Simulation summary

Q: What does r2SCAN+D3(BJ) give for ordered TiTaSe0.75S0.25 (space group I4mm, no. 107) (remark: without LO-TO splitting)?
A: The highest zone-center phonon is 334 cm⁻¹.

Task: estimate the DFT-HSE06 result for cesium molybdenum fluoride (Cs2MoF5) (space group P4/mmm, no. 123) (remark: not the ground state; without LO-TO splitting).
Answer: highest zone-center phonon 507 cm⁻¹

Q: What does DFT-PBEsol give for Mo2Si3C5 (space group R3m) (+1% biaxial strain in the (0001) plane) (remark: without LO-TO splitting)?
A: The highest zone-center phonon is 822 cm⁻¹.

Q: What does MACE-MPA-0 (machine-learned potential) give for EuAg4Sb2 (space group R-3m) (remark: without LO-TO splitting)?
A: The highest zone-center phonon is 130 cm⁻¹.

Task: estimate the DFT-PBEsol result for magnesium gold oxide (MgAu2O4) (space group I41/a, no. 88) (remark: without LO-TO splitting).
Answer: highest zone-center phonon 623 cm⁻¹

Q: What does PET-OMat-S (machine-learned potential) give for Ba2AuIn3 intermetallic (space group Cm, no. 8) (P = 4 GPa) (remark: without LO-TO splitting)?
A: The highest zone-center phonon is 148 cm⁻¹.

Task: estimate the DFT-HSE06 result for sodium barium niobium oxide (NaBaNb2O6) (space group P4/mmm, no. 123) (remark: without LO-TO splitting).
Answer: highest zone-center phonon 739 cm⁻¹

Q: What does DFT-HSE06 give for cobalt silver telluride (CoAgTe4) (space group P2/m, no. 10) (P = 1.5 GPa) (remark: without LO-TO splitting)?
A: The highest zone-center phonon is 261 cm⁻¹.